At the HSE06 level, a (010) thin film of CuP4 (about 7 Å thick) shows an electronic DOS in a window of about ±0.2 eV centered on the Fermi energy of 0.220 states/eV per atom.
According to PBEsol, FeHgO in C2/m has an electronic DOS in a window of about ±0.2 eV centered on the Fermi energy of 0.607 states/eV per atom, a near-EF spin polarization of -40.49 % and a maximum atom-resolved spin moment of 2.494 μB.
According to MGGAC, orthorhombic NbWB in Cmcm has an electronic DOS in a window of about ±0.2 eV centered on the Fermi energy of 0.302 states/eV per atom.
According to HSE06, hexagonal ThCd2 in P6/mmm (remark: doubtful) has an electronic DOS in a window of about ±0.2 eV centered on the Fermi energy of 0.720 states/eV per atom and an average electron speed at the Fermi level of 4.928 10⁵ m/s.
According to PBEsol, the (001) surface of PtAu4Ag4 in I4/mmm (6.2 Å film) (remark: doubtful: the k-mesh, or the interpolation on it, may be too coarse) has an electronic DOS in a window of about ±0.2 eV centered on the Fermi energy of 0.313 states/eV per atom.
At the PBEsol level, the orthorhombic HfTi7N4 (010) surface in Imm2 (6.9 Å film) shows an electronic DOS in a window of about ±0.2 eV centered on the Fermi energy of 0.867 states/eV per atom.
At the HSE06 level, the hexagonal Hf3Cu4Si2 (10-10) surface in P-62m (10.8 Å film) shows an electronic DOS in a window of about ±0.2 eV centered on the Fermi energy of 0.358 states/eV per atom.
According to PBEsol, the tetragonal PtCu4 (001) surface in I4/m (3.7 Å film) has an electronic DOS in a window of about ±0.2 eV centered on the Fermi energy of 0.375 states/eV per atom.
At the PBEsol level, the hexagonal Hf2Co3Ge (10-10) surface in P63/mmc (12.9 Å film) shows an electronic DOS in a window of about ±0.2 eV centered on the Fermi energy of 0.938 states/eV per atom.
At the HSE06 level, the cubic BaCaZnIn (110) surface in F-43m (5.5 Å film) shows an electronic DOS in a window of about ±0.2 eV centered on the Fermi energy of 0.837 states/eV per atom.
At the optPBE-vdW level, the (001) surface of Ta6Mo in I4/mmm (11.5 Å film) shows an electronic DOS in a window of about ±0.2 eV centered on the Fermi energy of 0.998 states/eV per atom.
According to r2SCAN, a (100) thin film of Pt2ZnGa2 (about 14 Å thick (on the ordered crystal's own axes)) has an electronic DOS in a window of about ±0.2 eV centered on the Fermi energy of 0.344 states/eV per atom.
At the r2SCAN level, tetragonal BaIr2As2 in I4/mmm shows an electronic DOS in a window of about ±0.2 eV centered on the Fermi energy of 0.514 states/eV per atom.
According to HSE06, YAuSi in P63mc has an electronic DOS in a window of about ±0.2 eV centered on the Fermi energy of 0.338 states/eV per atom.
At the HISS level, the rhombohedral In5As2Sb3 (11-20) surface in R-3m (8.2 Å film) (remark: doubtful) shows an electronic DOS in a window of about ±0.2 eV centered on the Fermi energy of 0.308 states/eV per atom.
At the r2SCAN level, the (100) surface of SrMgAgSn2 in I-4m2 (6.9 Å film) shows an electronic DOS in a window of about ±0.2 eV centered on the Fermi energy of 0.428 states/eV per atom.
At the HSE06 level, HfNbNiSi2 in C2/m shows an electronic DOS in a window of about ±0.2 eV centered on the Fermi energy of 0.338 states/eV per atom.
At the HSE12s level, the Heusler ScNi2Ga (110) surface (8.4 Å film) shows an electronic DOS in a window of about ±0.2 eV centered on the Fermi energy of 0.510 states/eV per atom.
According to PBEsol, the rhombohedral V3Mo3Si2 (10-10) surface in R32 (5.8 Å film) has an electronic DOS in a window of about ±0.2 eV centered on the Fermi energy of 1.095 states/eV per atom.
According to LDA, the tetragonal Co4Ga3Ge (110) surface in P4/mmm (10.0 Å film) has an electronic DOS in a window of about ±0.2 eV centered on the Fermi energy of 0.674 states/eV per atom, a near-EF spin polarization of 0.02 % and a maximum atom-resolved spin moment of 0.017 μB.
At the r2SCAN level, a (010) thin film of Sc4FeGa (about 12 Å thick (on the ordered crystal's own axes), with Ti for the outermost Sc) shows an electronic DOS in a window of about ±0.2 eV centered on the Fermi energy of 0.921 states/eV per atom.
At the PBEsol level, tetragonal Ti6IrCo in I4/mmm shows an electronic DOS in a window of about ±0.2 eV centered on the Fermi energy of 1.171 states/eV per atom, a near-EF spin polarization of -1.52 %, a shear modulus (VRH average) of 65.93 GPa, a VRH Young's modulus of 172.7 GPa, an elastic stiffness coefficient c11 of 234.4 GPa and an elastic stiffness coefficient c12 of 120.4 GPa.
At the MS-PBEl level, tetragonal SrRh2Sn2 in I4/mmm shows an electronic DOS in a window of about ±0.2 eV centered on the Fermi energy of 0.368 states/eV per atom.
At the PBEsol level, the monoclinic TiWSi4 (001) surface in C2/m (14.1 Å film) shows an electronic DOS in a window of about ±0.2 eV centered on the Fermi energy of 0.496 states/eV per atom.
According to r2SCAN+SOC, the monoclinic Sc3Sb2Te (100) surface in C2/m (14.5 Å film) has an electronic DOS in a window of about ±0.2 eV centered on the Fermi energy of 0.431 states/eV per atom.
At the HSE06 level, the orthorhombic TiSnSb (010) surface in Fddd (12.1 Å film) shows an electronic DOS in a window of about ±0.2 eV centered on the Fermi energy of 0.439 states/eV per atom.
According to HSE06, tetragonal LaScPt2Zn in I-4m2 has an electronic DOS in a window of about ±0.2 eV centered on the Fermi energy of 0.548 states/eV per atom.
According to vdW-DF-cx, the orthorhombic Au2In (100) surface in Cmc21 (8.8 Å film) (remark: doubtful: the cells may differ in a second way, such as a distortion that only some of them made, so their differences needn't come from the stated change) has an electronic DOS in a window of about ±0.2 eV centered on the Fermi energy of 0.394 states/eV per atom.
At the vdW-DF-cx level, a (100) thin film of LaZnAs2 (about 8 Å thick (on the ordered crystal's own axes), with Ag for the outermost Zn) shows an electronic DOS in a window of about ±0.2 eV centered on the Fermi energy of 0.515 states/eV per atom.
According to r2SCAN, the orthorhombic LaGe (100) surface in Cmcm (4.5 Å film) has an electronic DOS in a window of about ±0.2 eV centered on the Fermi energy of 0.563 states/eV per atom.
At the HSEsol level, the tetragonal CoGe2 (101) surface in I4/mcm (3.8 Å film) shows an electronic DOS in a window of about ±0.2 eV centered on the Fermi energy of 0.480 states/eV per atom.
At the r2SCAN level, rhombohedral SrIrZnSn in R3m shows an electronic DOS in a window of about ±0.2 eV centered on the Fermi energy of 0.283 states/eV per atom and an average electron speed at the Fermi level of 6.240 10⁵ m/s.